According to DD-PBE0 on HSE06 geometries, a nearest-neighbor Ga(Mg)–V(Mg) pair in rock-salt MgO (charge 0, spin 1/2, about Cs symmetry, nucleus: Mg with 6 O at 2.01 to 2.23 Å, 2.23 Å from the atom with the most spin) (remark: HSE06, which gave the structure, may spread the hole too far; the isotropic part lacks core polarization) has a ²⁵Mg Fermi contact term a_iso of 5.04 MHz and a ²⁵Mg axial hyperfine parameter b (A∥ = a + 2b) of -0.94 MHz.